[r2SCAN+rVV10] bare Ru(0001), reaction HfCpCl3 → Hf(C5H5)Cl2* + Cl* (HfCpCl3 = trichloro(cyclopentadienyl)hafnium) at a full inhibitor layer of bis(dimethylamino)dimethylsilane (bound by SiMe2(NMe2)2 → SiC6H17N2* + ½ H2; 1.9 per nm²), 1.57 nm² cell (remark: the inhibitors move aside, over an unknown barrier): reacting Hf-Cl distance at the transition state = 2.85 angstrom, reacting Hf-Ru distance at the transition state = 2.69 angstrom, reacting Cl-Ru distance at the transition state = 2.59 angstrom
[r²SCAN] amorphous InGaZnO4, Ga atom (bonded to 5 O; 3.82 Å from the defect) at interstitial H (charge -1; as H on metal; nearest metals Ga at 1.7 Å, Zn at 1.8 Å, Ga at 2.9 Å, Zn at 2.9 Å and Ga at 3.2 Å) (remark: not checked against measurements; a learned potential made the glass; usually not the lowest form at this charge; without the cell's charged background, about 0.2 eV higher per unit of positive charge; with the core hole its sign may differ): initial-state contribution to the Ga 1s binding energy shift from the average over Ga atoms in the defect-free film = 0.34 eV, Ga 1s binding energy shift in the initial-state approximation, relative to the same atom without the defect = 0.01 eV
[r²SCAN] carbon at the Σ5 (001) twist grain boundary in face-centered cubic iridium, Γ = 1/0.74 atoms/nm² (remark: this method missed its lab check): segregation energy at the most stable site, relative to an interstitial site in bulk Ir (negative = favorable segregation) = -1.10 eV
[r²SCAN] SiO2 (silica) (#152), α-quartz structure, uniaxial tension along [10-10], all other stress components relaxed: transverse strain ε⊥ orthogonal to [-12-10] and the load under an applied tensile strain of 27.5% = -13.9 %, transverse strain ε⊥ orthogonal to [-12-10] and the load under an applied tensile strain of 30% = -15.3 %, transverse strain ε⊥ orthogonal to [-12-10] and the load under an applied tensile strain of 32.5% = -16.7 %, transverse strain ε⊥ orthogonal to [-12-10] and the load under an applied tensile strain of 35% = -18.1 %, transverse strain ε⊥ orthogonal to [-12-10] and the load under an applied tensile strain of 37.5% = -19.5 %, transverse strain ε⊥ orthogonal to [-12-10] and the load under an applied tensile strain of 40% = -20.8 %
[scalar-relativistic MP2] an isolated pair of neutral O and Au atoms, lowest electronic state found, head-on collision, by centre-of-mass energy (remark: not checked against measurements): minimum internuclear distance at a collision energy of 1 eV = 1.495 angstrom, minimum internuclear distance at a collision energy of 3 eV = 1.425 angstrom, minimum internuclear distance at a collision energy of 10 eV = 1.294 angstrom, minimum internuclear distance at a collision energy of 30 eV = 1.127 angstrom, minimum internuclear distance at a collision energy of 100 eV = 0.904 angstrom, minimum internuclear distance at a collision energy of 300 eV = 0.697 angstrom
[GGA-PBEsol] amorphous HfO2 with 6.7 F per nm², band of the antisymmetric Hf-O stretch of O bonded to three Hf (mixed with the Hf-F stretch of F bonded to Hf; skeletal bend at Hf bonded to F and five O; one mode per cell), 1.2 nm² cell (remark: such values missed their lab check in r2SCAN+rVV10; one small patch, and a learned potential made the glass): wave number (harmonic) = 680 cm-1
[r2SCAN+rVV10] amorphous organosilicate dielectric (SiCOH) with a CH2 bridge fraction of 0.25 (model composition Si32C16O48H32), one HCl molecule, guest stationary in the most stable position of one cell, its centre 2.56 Å from the nearest atom of the empty glass, nearest guest–host pair H–O at 1.74 Å (remark: the glass is a bond-switching model): overall charge on the molecule by Bader partitioning = -0.03 e, guest molecule bond length = 1.311 angstrom, largest atomic displacement u_max (glass atoms only) = 0.16 angstrom, E_strain (glass) = 0.04 eV
[transition-state theory on r2SCAN+rVV10] pristine Mo(110), tetrakis(dimethylamido)molybdenum adsorbed on a full inhibitor layer of bis(dimethylamino)dimethylsilane (bound by SiMe2(NMe2)2 → SiC6H17N2* + ½ H2; 2.0 per nm²), less one molecule per cell,, in-plane cell area 1.54 nm², pressure of the gas 10 Pa (remark: not checked against measurements; the inhibitors move aside, over an unknown barrier; with estimated vibrations): log10 θeq of the intact molecule at 250 °C, neglecting reactions = -1.6